DFT results

O vacancy near the amorphous HfO2/amorphous InGaZn4O7 interface, 0.6 Å into the amorphous InGaZn4O7 from interface 1, total charge 0, reaction: the O vacancy + H2 → 2 H on its cations / r2SCAN (remark: one path at one site in one model; the H2 is bound to the site; the reactants have a lower arrangement; not checked against measurements) / energy change from the isolated neutral site and gaseous H2 to the initial state: 1.17 eV
near-interface V_O, SiO2 on the polar faces of Al0.25Ga0.75N, 1.0 Å into the amorphous SiO2 from interface 1, the metal face, (0001), of Al0.25Ga0.75N against SiO2, total charge 0, reaction: the O vacancy + H2 → 2 H on its cations / RPBE (remark: one path at one site in one model; the reactants have a lower arrangement; not checked against measurements) / energy change from the isolated neutral site and gaseous H2 to the initial state: 0.83 eV
an O vacancy near the interface of SiO2 on the polar faces of 4H-SiC, 5.2 Å into the amorphous SiO2 from interface 1, the Si face, (0001), of 4H-SiC against SiO2, total charge 0, reaction: Si-Si + H2 → Si-H + H-Si / RPBE (remark: one path at one site in one model; not checked against measurements) / energy change from the isolated neutral site and gaseous H2 to the initial state: 0.38 eV / TS energy referenced to the separated reactants, neutral site and gas-phase H2: 2.61 eV / energy of the final state with respect to the neutral site plus free H2: -0.30 eV
O vacancy near the amorphous Al2O3/amorphous In3GaZn2O8 interface, 2.4 Å into the amorphous In3GaZn2O8 from interface 2, total charge 0, reaction: the O vacancy + H2 → 2 H on its cations / r2SCAN+rVV10 (remark: one path at one site in one model; not checked against measurements) / energy change from the isolated neutral site and gaseous H2 to the initial state: 0.45 eV / TS energy referenced to the separated reactants, neutral site and gas-phase H2: 1.82 eV / energy of the final state with respect to the neutral site plus free H2: 0.94 eV
O vacancy near the amorphous HfO2/amorphous InGa3Zn2O8 interface, 0.7 Å into the amorphous InGa3Zn2O8 from interface 1, total charge 0, reaction: the O vacancy + H2 → 2 H on its cations / r2SCAN+rVV10 (remark: one path at one site in one model; an end point may not be fully relaxed; not checked against measurements) / energy change from the isolated neutral site and gaseous H2 to the initial state: 0.17 eV
V_O near the m-HfO2(001)/a-SiO2 interface, 2.2 Å into the amorphous SiO2 from interface 1, total charge 0, reaction: Si-Si + H2 → Si-H + H-Si / HSE06 (remark: one path at one site in one model; an end point may not be fully relaxed; may include a change elsewhere in the stack; not checked against measurements) / energy change from the isolated neutral site and gaseous H2 to the initial state: 0.02 eV
normal Si-Si bond near the interface between nitrided SiO2 and Si(001), 1.2 Å into the Si from interface 1, total charge 0, reaction: Si-Si + H2 → Si-H + H-Si / HISS (remark: one path at one site in one model; not checked against measurements) / energy change from the isolated neutral site and gaseous H2 to the initial state: 0.08 eV / TS energy referenced to the separated reactants, neutral site and gas-phase H2: 2.46 eV / energy of the final state with respect to the neutral site plus free H2: 0.98 eV
an O vacancy near the interface of amorphous Al2O3 on amorphous SiO2, 0.9 Å into the amorphous SiO2 from interface 1, total charge 0, reaction: Si-Si + H2 → Si-H + H-Si / r2SCAN+rVV10 (remark: one path at one site in one model; not checked against measurements) / energy change from the isolated neutral site and gaseous H2 to the initial state: -0.10 eV / TS energy referenced to the separated reactants, neutral site and gas-phase H2: 2.56 eV / energy of the final state with respect to the neutral site plus free H2: 0.78 eV